Task: estimate the r2SCAN result for MnCo2Sn3 in Cmmm (-1% biaxial strain in the (100) plane).
Answer: volume 18 Å³ per atom

Q: What does N12 give for Nb2Co in I4/mmm, #139?
A: The volume is 15 Å³ per atom.

Q: What does AK13 give for AlGe3C3N in Pm, #6?
A: The calculated band gap is 2.8 eV.

Task: estimate the r2SCAN result for RhCu2Al3 in P-3m1, #164.
Answer: resistivity at 300 K 8 μΩ cm

Q: What does optB88-vdW give for Hf2CSn MAX phase in P6_3/mmc, #194?
A: The calculated band gap is 0.0 eV.

Task: estimate the PET-MAD-S 1.6 (machine-learned potential) result for Hf3NbAl2C2 in P3m1, #156 (remark: without LO-TO splitting).
Answer: top optical phonon 617 cm⁻¹

Task: estimate the PBEsol result for MoPtGe in P2_1/m, #11.
Answer: mean distance from the Mo site to its 12 nearest neighbours 2.776 Å

Q: What does HSE12s give for InGaBAlAs4 in Pm, #6?
A: The volume is 22 Å³ per atom.

Task: estimate the MACE-MPA-0 (machine-learned potential) result for MgYIr2Ga2 in P-3m1, #164 ((0001) plane strained biaxially by -2%).
Answer: lowest optical phonon at the zone centre (negative if imaginary) 31.12 cm⁻¹

Q: What does r2SCAN give for V4WRu in Cmmm, #65 ((001) plane strained biaxially by -3%)?
A: The density of states within about 0.2 eV of the Fermi level is 0.480 states/eV per atom, the energy relative to the unstrained cell is 32.73 meV/atom and the mean in-plane stress, positive in tension is -13.58 GPa.

Task: estimate the r2SCAN result for KCuS in Cmcm.
Answer: highest zone-centre vibration of the computed cell 317.4 cm⁻¹

Q: What does PBEsol give for Cs2TeBr4I2 in I4/mmm?
A: The energy of formation is -1.2 eV per atom.

Task: estimate the rSCAN result for GeSSe in P3m1, #156.
Answer: density of states within about 0.2 eV of the Fermi level 0.086 states/eV per atom

Task: estimate the PBEsol result for K2AuH in R-3m, #166 (remark: doubtful).
Answer: hole mass (harmonic mean over directions) 1.701 m_e

Task: estimate the HSE06 result for Rh2CuSi in Fm-3m.
Answer: calculated band gap 0.0 eV

Q: What does HISS give for Sc3N2 in R-3m, #166 (remark: without LO-TO splitting)?
A: The top optical phonon is 560 cm⁻¹.

Q: What does r2SCAN give for K5AuBi2 in R-3m, #166?
A: The energy of formation is -0.5 eV per atom.

Task: estimate the HSE06 result for ScAgSe2 in C2/m, #12.
Answer: calculated band gap 1.5 eV

Q: What does PBEsol give for K2GeBr4 in C2/m, #12 ((001) plane strained biaxially by +0.5%)?
A: The volume is 31 Å³ per atom.

Experimentally, unstrained ZnO (hexagonal, P63mc) has a band gap of 3.35 eV.
Q: What does r2SCAN give for rock-salt ZnO in Fm-3m (+0.75% uniaxial strain along [001])?
A: The calculated band gap is 1.5 eV.

Q: What does HSE06 give for Ba2CuAu in P6_3/mmc, #194 (under uniaxial strain of +0.75% in the [1-100] direction)?
A: The density of states within about 0.2 eV of the Fermi level is 0.501 states/eV per atom, the energy relative to the unstrained cell is 0.227 meV/atom and the uniaxial stress, positive in tension is 0.265 GPa.

Q: What does RPA@r²SCAN give for Mo2RhNi in P4/mmm, #123?
A: The energy of formation is -0.1 eV per atom.

Task: estimate the r2SCAN result for HgZn7Te8 in P3m1.
Answer: energy of formation -0.5 eV per atom

Q: What does B3PW91 give for K2Tl3InBr6 in C2 (+1.5% biaxial strain in the (001) plane, other dimensions held)?
A: The calculated smallest direct gap is 3.833 eV.

Q: What does PBEsol give for Sc4Sb3As in Pm-3m (remark: doubtful: the k-mesh, or the interpolation on it, may be too coarse)?
A: The mean linear thermal expansion coefficient at 300 K is 11.74 10⁻⁶/K and the mean Grüneisen parameter at 300 K is 1.584.

In the lab, unstrained BiVO4 (phase not stated) shows a refractive index of 2.45 (at 670 nm, mean index).
Q: What does r2SCAN give for tetragonal scheelite BiVO4 in I41/a (+3% biaxial strain in the (110) plane, other dimensions held)?
A: The mean electronic relative permittivity is 5.958 and the long-wavelength refractive index (mean over directions) is 2.441.

Q: What does LDA give for NbVS3Te in P3m1, #156?
A: The density of states within about 0.2 eV of the Fermi level is 0.786 states/eV per atom, the spin polarisation near the Fermi level is -0.35 % and the largest spin moment on one atom is 0.403 μB.

Q: What does r2SCAN give for WPd3In2 in P4/mmm, #123?
A: The density is 12.25 g/cm³, the mean distance to the nearest neighbour is 2.807 Å, the lattice constant a is 2.933 Å, the lattice constant c is 11.54 Å and the mean distance from the Pd site to its 12 nearest neighbours is 2.864 Å.

Task: estimate the r²SCAN+rVV10 result for Ru2Si in Fm-3m, #225.
Answer: volume 15 Å³ per atom

Q: What does ωB97X give for chalcopyrite ZnSnN2 (under 2.5 GPa pressure)?
A: The calculated smallest direct gap is 5.993 eV.

Q: What does r²SCAN+D3(BJ)-ATM give for Sr3Ca3SnS8 in R-3m, #166?
A: The static permittivity is 10.

Q: What does GAM give for ordered YSi0.5Ge0.5 in Amm2, #38?
A: The density of states within about 0.4 eV of the Fermi level is 0.497 states/eV per atom and the energy of mixing from YSi and YGe in the Cmcm structure is 30.16 meV/atom.